First-principles data

With DFT (r2SCAN), we obtain for the (11-20) surface of CsBrF6 (R-3m, no. 166) (8.6 Å thick layer) an EA of 4.41 eV.